Computed values

formula, symmetry, system, functional, remark, E_surf [J/m2]
(10-11)-oriented BaSi2 surface, No. 191, 11.6 Å thin film, r2SCAN+SOC, doubtful: the reference from which the result counts may be unsound, 0.39
(001)-oriented Mg2YGa4 surface, No. 15, 11.5 Å thin film, PET-OMat-S (machine-learned potential), -, 0.81
(010)-oriented Y3Co2Sn3 surface, No. 12, 8.6 Å thin film, DFT-r2SCAN, -, 1.54
(110)-oriented Ba4Mg5Y surface, No. 123, 11.6 Å thin film, DFT-r2SCAN, -, 0.49
(101)-oriented rutile WO2 surface, No. 136, 4.7 Å thin film, DFT-PBEsol, "doubtful: the cells may differ in a second way, such as a distortion that only some of them made, so their differences needn't come from the stated change", 1.42
(110)-oriented PtIn5 surface, No. 140, 10.5 Å thin film, DFT-HSE06, doubtful: it includes the strain energy of another functional's geometry, 0.59
(100)-oriented ordered CdS0.2Se0.8 surface, No. 71, 3.9 Å thin film, DFT-PBEsol, -, 0.37
(010)-oriented ordered Cd0.25Zn0.75S0.75Se0.25 surface, No. 8, 3.9 Å thin film, DFT-r2SCAN, -, 0.37
YBO2Se, Cmc21, "(100) surface, 11.2 Å film", SevenNet-0 (machine-learned potential), -, 0.34
(100)-oriented ordered LaSe0.8S0.2 surface, No. 139, 6.3 Å thin film, DFT-r2SCAN, -, 0.95
(110)-oriented TaWMoSi6 surface, No. 107, 6.8 Å thin film, DFT-r2SCAN, -, 2.33
(110)-oriented Ta3V surface, No. 225, 6.8 Å thin film, DFT-r2SCAN, -, 2.51
(001)-oriented Rh4Ni surface, No. 71, 6.6 Å thin film, DFT-HSE06, doubtful: it includes the strain energy of another functional's geometry, 1.57
(110)-oriented Zr3Au surface, No. 123, 11.3 Å thin film, HISS+SOC, doubtful: it includes the strain energy of another functional's geometry, 1.69
Mg2Zn3Al2, C2/m, "(100) surface, 9.1 Å film", SevenNet-l3i5 (machine-learned potential), -, 0.53
(10-10)-oriented Sc2Fe3Al surface, No. 194, 4.3 Å thin film, PBEsol+SOC, -, 1.98
(110)-oriented Sc2MoMn surface, No. 99, 6.4 Å thin film, DFT-r2SCAN, -, 1.58
Pb2CdSSe2, Imm2, "(100) surface, 10.3 Å film", HSE12s, doubtful: it includes the strain energy of another functional's geometry, 0.53
InGa2As2Sb, Imm2, "(100) surface, 6.3 Å film", PET-MAD-S 1.6 (machine-learned potential), -, 0.58
(010)-oriented Ba2CaAg2S4 surface, No. 12, 8.1 Å thin film, SOGGA, doubtful: it includes the strain energy of another functional's geometry, 0.88
(110)-oriented Fe4Pt3Ni surface, No. 123, 3.8 Å thin film, SOGGA, doubtful: it includes the strain energy of another functional's geometry, 2.63
(10-11)-oriented Ti2V4W3 surface, No. 164, 10.2 Å thin film, vdW-DF-C09, doubtful: it includes the strain energy of another functional's geometry, 3.27
MgCdZn2Te4, R3m, "(11-20) surface, 6.6 Å film", DFT-PBEsol, -, 0.32
(100)-oriented CoPdSi surface, No. 129, 14.0 Å thin film, PET-OMat-S (machine-learned potential), -, 1.83